Compound, Case, Theory, Remark, Portion of the band attributable to the stated motion [%]
(101) surface of α-cristobalite SiO2 with 4.9 Q³ silanols/nm², "band of the bend of OH bonded to Si (mixed with the Si-O stretch of O bonded to Mo and Si; 2 modes per cell) at the reacting site before the step O-Mo(NMe2)3* → O-MoH(NMe2)2* + MeN=CH2 (earlier: Mo(NMe2)4 binds at O-H and loses NMe2 as HNMe2), 1.6 nm² cell", r2SCAN+rVV10, -, 42
β-Si3N4(0001) with 6.0 NH2 and 6.0 NH per nm², "band of the rock of CH2 bonded to C and Si (mixed with the rock of CH3 bonded to C; one mode per cell) at the reacting site after the step N-H* + Si(nPr)Cl3 → N-Si(nPr)Cl2* + HCl, 1.5 nm² cell", r2SCAN+rVV10, the product may have lower forms, 29
amorphous HfO2 slab bearing 6.7 OH per square nanometer of surface, "band of the bend of OH bonded to Hf (mixed with the Hf-O stretch of OH bonded to Hf; bend of OH bonded to two Hf; one mode per cell) at the reacting site before the step O-H* + SiMe3(NMe2) → O-SiMe3* + HNMe2, 1.2 nm² cell", r2SCAN+rVV10, "one small patch, and a learned potential made the glass; less sure, as it couples to atoms that were held", 39